gas-phase dissociation HNEtMe → C2H5 + NHMe, parent molecule: ethylmethylamine by B2GP-PLYP-D3(BJ)//ωB97X-D3(BJ) (remark: not checked against measurements) → energy required to break the bond at T = 0 K 3.35 eV
reaction YCl2I(g) → YClI(g) + Cl(g) by PBE0-D3(BJ)//ωB97X-D3(BJ) (remark: not checked against measurements) → energy required to break the bond at T = 0 K 5.26 eV
reaction AlF2Cl(g) → AlFCl(g) + F(g) by PBE0-D3(BJ)//ωB97X-D3(BJ) (remark: not checked against measurements) → energy required to break the bond at T = 0 K 6.34 eV
reaction TiF3(g) → TiF2(g) + F(g) by B2GP-PLYP-D3(BJ)//ωB97X-D3(BJ) (remark: not checked against measurements) → energy required to break the bond at T = 0 K 6.31 eV
gas-phase Co(SiH3)(CO)4 fragmentation yielding Co(SiH3)(CO)3 and CO by PBE0-D3(BJ)//ωB97X-D3(BJ) (remark: not checked against measurements) → energy required to break the bond at T = 0 K 1.60 eV
the gas-phase dissociation AlO(OH) → Al(OH) + O by PBE0-D3(BJ)//ωB97X-D3(BJ) (remark: not checked against measurements) → energy required to break the bond at T = 0 K 4.16 eV
Bi + OH dissociation channel of the isolated Bi(OH) molecule by B2GP-PLYP-D3(BJ)//ωB97X-D3(BJ) (remark: not checked against measurements) → energy required to break the bond at T = 0 K 2.75 eV
the gas-phase dissociation Ni(CO)2(PF3) → Ni(CO)2 + PF3 by r2SCAN-D4//ωB97X-D3(BJ) (remark: not checked against measurements) → energy required to break the bond at T = 0 K 1.49 eV
reaction BClBr(g) → BBr(g) + Cl(g) by CCSD(T)//ωB97X-D3(BJ) (remark: not checked against measurements) → energy required to break the bond at T = 0 K 3.40 eV
reaction GeClI3(g) → GeI3(g) + Cl(g) by PBE0-D3(BJ)//ωB97X-D3(BJ) (remark: not checked against measurements) → energy required to break the bond at T = 0 K 3.43 eV
gas-phase dissociation CrCp → Cr + Cp by B2GP-PLYP-D3(BJ)//ωB97X-D3(BJ) (remark: not checked against measurements) → energy required to break the bond at T = 0 K 2.52 eV
gas-phase Pt(PF3)3 fragmentation yielding Pt(PF3)2 and PF3 by ωB97M-V//ωB97X-D3(BJ) (remark: not checked against measurements) → energy required to break the bond at T = 0 K 1.36 eV